First-principles data

Within r²SCAN, Ag₅Al in C2/m is found to have a mean atomic volume of 16.9 Å3/atom.

Ag₂SiTe₂Se in Imm2 was studied in r2SCAN+rVV10, where its calculated bandgap equals 0.00 eV.

SrGeO₄H₂ in I-42d was studied in HSE06, where its calculated bandgap equals 6.17 eV.

Cu₄CdGe₂S₇ in Cc was studied in r²SCAN, where its net magnetic moment μ equals 0.00 μB/atom.